Formula, Symmetry, System, Functional, Mean ε_trans [%]
C40 MoSi₂, -, uniaxially strained by +2.4% along [11̄00], DFT (PBEsol), -0.442
MnAuAl₄, I422, uniaxially strained by -0.75% along [001], DFT (PBE), 0.249
BaHfZn₂, P4/mmm, uniaxially strained by -2% along [110], DFT (PBEsol), 0.364
GaAlNP, P3m1, uniaxially strained by +1% along [0001], DFT (PBEsol), -0.205
CdHgZnTe3, P3m1, +1.6% uniaxial strain along [11-20], DFT (PBE), -0.514
NbSi2C3, I-4m2, -3% uniaxial strain along [001], DFT (r2SCAN), 1.056
MgCdTe₂, P4/mmm, uniaxially strained by -1.5% along [001], DFT-LDA, 0.381
Pr2CN2O2, P-3m1, +0.75% uniaxial strain along [11-20], DFT (PBEsol), -0.211